Within DFT (r2SCAN), a Fe-for-Co substitution (Fe_Co) (next to 5 Co, 2 Nb and 6 Ti) in intermetallic Ti₅NbCo₆ (space group C2/m) (1 in 12) is found to have a ΔE_sub of 0.50 eV.

A Br-for-Se substitution (Br_Se) (site 3 of 3) in ordered GaSe₀.₇₅S₀.₂₅ (space group Pmc2₁) (1 in 12) was studied in r²SCAN+rVV10, where its ΔE_sub equals 1.13 eV.

Within DFT (PBEsol), an Ag-for-Pd substitution (Ag_Pd) (next to 3 Ga, 4 Pd, 3 Sc and 1 Zr) in intermetallic ScZrPd₄Ga₂ (space group P6̄m2) (1 in 16) is found to have a ΔE_sub of 1.14 eV.

A Cs-for-Ba substitution (Cs_Ba) in Ba₂P (barium phosphide) (space group Cmce) (1 in 16) was studied in DFT (r2SCAN) (remark: doubtful: the cells may differ in a second way, such as a distortion that only some of them made, so their differences needn't come from the stated change), where its ΔE_sub equals 1.15 eV.

Within DFT (PBEsol), Ni substituting for Al (site 2 of 3) in La2PtPd3Al4 (space group P-4m2) (1 in 16) is found to have a ΔE_sub of 1.30 eV.

Within DFT (PBEsol), P substituting for O (site 1 of 3) in Sr2ZnO3 (space group Pnma) (1 in 24) is found to have a ΔE_sub of 4.88 eV.

An As-for-N substitution (As_N) (next to 4 Al) in Ga₂Al₃N₄P (space group I4̄m2) (1 in 20) was studied in SevenNet-l3i5 (machine-learned potential), where its ΔE_sub equals 4.56 eV.

A Bi-for-Pb substitution (Bi_Pb) in K₂PbO₃ (potassium lead oxide) (space group Cmc2₁) (1 in 6) was studied in vdW-DF-cx (remark: doubtful: it includes the strain energy of another functional's geometry), where its ΔE_sub equals -0.02 eV.